Simulation summary

Within DFT-PBEsol, the band of the antisymmetric C-H stretch of CH3 bonded to N (the higher in wavenumber of 2 such; 3 modes per cell) at the reacting site after the step Si-H* + HfCp(NMe2)3 → Si-Hf(C5H5)(NMe2)2* + HNMe2 on H-terminated Si(100)-(2×1) (one H per dimer atom) (supercell cross-section 1.2 nm²) (remark: the product may have lower forms) is found to have a bond length averaged over the stretching bonds of 1.105 Å. The band of the O-H stretch of hydrogen-bonded OH bonded to Si (the higher in wavenumber of 2 such; one mode per cell) at the reacting site after the step O-H* + HfCp(NMe2)3 → O-Hf(C5H5)(NMe2)2* + HNMe2 on Q³ α-cristobalite SiO2(101) surface (4.9 SiOH nm⁻²) (supercell cross-section 1.6 nm²) was studied in rev-vdW-DF2 (remark: the product may have lower forms), where its bond length averaged over the stretching bonds equals 0.991 Å. The band of the antisymmetric Si-N stretch of NH bonded to two Si (mixed with the bend of NH bonded to two Si; motion of the slab's own bonds; 9 modes per cell) on β-Si3N4(0001) with 6.0 Cl and 6.0 NH per nm² (supercell cross-section 1.5 nm²) was studied in rev-vdW-DF2, where its bond length averaged over the stretching bonds equals 1.701 Å. Within DFT-PBEsol, the band of the O-H stretch of hydrogen-bonded OH bonded to two Al and Hf (2 modes per cell) at the reacting site before the step O-HfCl3* + H2O → O-HfCl2(OH)* + HCl (earlier: HfCl4 binds at O-H and loses Cl as HCl) on hydroxylated α-Al2O3(0001) surface with 15.3 bridging OH groups per nm² (supercell cross-section 1.4 nm²) is found to have a bond length averaged over the stretching bonds of 1.003 Å.